Computed values

Crystal; Space group; Functional; Result
LiAgPu2Se4; #10; r²SCAN; "mean atoms-in-molecules (AIM) basin volume for Li 4.2 Å3; mean atoms-in-molecules (AIM) basin volume for Ag 20.2 Å3; mean atoms-in-molecules (AIM) basin volume for Pu 21.4 Å3; mean atoms-in-molecules (AIM) basin volume for Se 32.6 Å3"
La2Ge; Pnma; r²SCAN; "mean atoms-in-molecules (AIM) basin volume for La 30.2 Å3; mean atoms-in-molecules (AIM) basin volume for Ge 34.2 Å3"
glauberite (sodium calcium sulfate); -; r²SCAN; "mean atoms-in-molecules (AIM) basin volume for Na 8.7 Å3; mean atoms-in-molecules (AIM) basin volume for Ca 11.8 Å3; mean atoms-in-molecules (AIM) basin volume for S 3.4 Å3; mean atoms-in-molecules (AIM) basin volume for O 16.0 Å3"
TaNbGaC; P63mc; r²SCAN; "mean atoms-in-molecules (AIM) basin volume for Ta 13.8 Å3; mean atoms-in-molecules (AIM) basin volume for Nb 13.6 Å3; mean atoms-in-molecules (AIM) basin volume for Ga 18.8 Å3; mean atoms-in-molecules (AIM) basin volume for C 11.0 Å3"
NbW2Mo3; #65; r²SCAN; "mean atoms-in-molecules (AIM) basin volume for Nb 13.8 Å3; mean atoms-in-molecules (AIM) basin volume for W 17.4 Å3; mean atoms-in-molecules (AIM) basin volume for Mo 15.9 Å3"
Ba5SnI4; #87; r2SCAN+rVV10; "mean atoms-in-molecules (AIM) basin volume for Ba 31.9 Å3; mean atoms-in-molecules (AIM) basin volume for Sn 63.6 Å3; mean atoms-in-molecules (AIM) basin volume for I 52.3 Å3"
LaCu2GaAl; #119; r²SCAN; "mean atoms-in-molecules (AIM) basin volume for La 21.9 Å3; mean atoms-in-molecules (AIM) basin volume for Cu 19.8 Å3; mean atoms-in-molecules (AIM) basin volume for Ga 18.5 Å3; mean atoms-in-molecules (AIM) basin volume for Al 12.2 Å3"
K2UAsS5; #36; r2SCAN+rVV10; "mean atoms-in-molecules (AIM) basin volume for K 21.1 Å3; mean atoms-in-molecules (AIM) basin volume for U 19.1 Å3; mean atoms-in-molecules (AIM) basin volume for As 20.4 Å3; mean atoms-in-molecules (AIM) basin volume for S 32.8 Å3"
Ni5SiTe2; #139; r2SCAN+rVV10; "mean atoms-in-molecules (AIM) basin volume for Ni 11.1 Å3; mean atoms-in-molecules (AIM) basin volume for Si 10.9 Å3; mean atoms-in-molecules (AIM) basin volume for Te 29.0 Å3"
CsRbSnTe2Se; #12; r2SCAN+rVV10; "mean atoms-in-molecules (AIM) basin volume for Cs 42.6 Å3; mean atoms-in-molecules (AIM) basin volume for Rb 31.3 Å3; mean atoms-in-molecules (AIM) basin volume for Sn 24.7 Å3; mean atoms-in-molecules (AIM) basin volume for Te 54.7 Å3; mean atoms-in-molecules (AIM) basin volume for Se 49.2 Å3"
PdAg; #187; r²SCAN; "mean atoms-in-molecules (AIM) basin volume for Pd 16.4 Å3; mean atoms-in-molecules (AIM) basin volume for Ag 15.6 Å3"
Rb3LiTh2Te6; C2/m; r2SCAN+rVV10; "mean atoms-in-molecules (AIM) basin volume for Rb 30.0 Å3; mean atoms-in-molecules (AIM) basin volume for Li 4.8 Å3; mean atoms-in-molecules (AIM) basin volume for Th 24.2 Å3; mean atoms-in-molecules (AIM) basin volume for Te 52.9 Å3"
K4Cu3(HAsO4)2(AsO4)2; #14; r2SCAN+U; "mean atoms-in-molecules (AIM) basin volume for K 19.6 Å3; mean atoms-in-molecules (AIM) basin volume for Cu 11.1 Å3; mean atoms-in-molecules (AIM) basin volume for H 1.3 Å3; mean atoms-in-molecules (AIM) basin volume for As 7.7 Å3; mean atoms-in-molecules (AIM) basin volume for O 15.8 Å3"
Ba2RhSb; #38; r2SCAN+rVV10; "mean atoms-in-molecules (AIM) basin volume for Ba 30.7 Å3; mean atoms-in-molecules (AIM) basin volume for Rh 33.6 Å3; mean atoms-in-molecules (AIM) basin volume for Sb 38.7 Å3"
V14CrIr; Cmmm; r²SCAN; "mean atoms-in-molecules (AIM) basin volume for V 12.5 Å3; mean atoms-in-molecules (AIM) basin volume for Cr 13.8 Å3; mean atoms-in-molecules (AIM) basin volume for Ir 22.1 Å3"
Y6Al2N; Fm-3m; r²SCAN; "mean atoms-in-molecules (AIM) basin volume for Y 19.6 Å3; mean atoms-in-molecules (AIM) basin volume for Al 41.6 Å3; mean atoms-in-molecules (AIM) basin volume for N 15.1 Å3"
C12H16N2OS; #2; r2SCAN+rVV10; "mean atoms-in-molecules (AIM) basin volume for C 9.4 Å3; mean atoms-in-molecules (AIM) basin volume for H 6.3 Å3; mean atoms-in-molecules (AIM) basin volume for O 17.3 Å3; mean atoms-in-molecules (AIM) basin volume for N 13.0 Å3; mean atoms-in-molecules (AIM) basin volume for S 32.1 Å3"
BaIrGa; P63/mmc; r²SCAN; "mean atoms-in-molecules (AIM) basin volume for Ba 26.9 Å3; mean atoms-in-molecules (AIM) basin volume for Ir 31.5 Å3; mean atoms-in-molecules (AIM) basin volume for Ga 19.2 Å3"
Ca2YNi6Zn9; P6/mmm; r²SCAN; "mean atoms-in-molecules (AIM) basin volume for Ca 13.4 Å3; mean atoms-in-molecules (AIM) basin volume for Y 15.1 Å3; mean atoms-in-molecules (AIM) basin volume for Ni 15.4 Å3; mean atoms-in-molecules (AIM) basin volume for Zn 15.8 Å3"
Mg2GeSe4; #62; r²SCAN; "mean atoms-in-molecules (AIM) basin volume for Mg 6.2 Å3; mean atoms-in-molecules (AIM) basin volume for Ge 15.7 Å3; mean atoms-in-molecules (AIM) basin volume for Se 35.0 Å3"
Mn2PtAu6; #12; r²SCAN; "mean atoms-in-molecules (AIM) basin volume for Mn 10.9 Å3; mean atoms-in-molecules (AIM) basin volume for Pt 18.5 Å3; mean atoms-in-molecules (AIM) basin volume for Au 18.4 Å3"
HgIn2IBr; #12; r2SCAN+rVV10; "mean atoms-in-molecules (AIM) basin volume for Hg 32.4 Å3; mean atoms-in-molecules (AIM) basin volume for In 27.9 Å3; mean atoms-in-molecules (AIM) basin volume for I 47.1 Å3; mean atoms-in-molecules (AIM) basin volume for Br 37.9 Å3"
Sr2Pt4Zn3Ge; P-4m2; r²SCAN; "mean atoms-in-molecules (AIM) basin volume for Sr 17.8 Å3; mean atoms-in-molecules (AIM) basin volume for Pt 25.3 Å3; mean atoms-in-molecules (AIM) basin volume for Zn 13.8 Å3; mean atoms-in-molecules (AIM) basin volume for Ge 16.8 Å3"
Cs2TlTa6Cl18; #148; r2SCAN+rVV10; "mean atoms-in-molecules (AIM) basin volume for Cs 36.2 Å3; mean atoms-in-molecules (AIM) basin volume for Tl 31.2 Å3; mean atoms-in-molecules (AIM) basin volume for Ta 13.7 Å3; mean atoms-in-molecules (AIM) basin volume for Cl 28.4 Å3"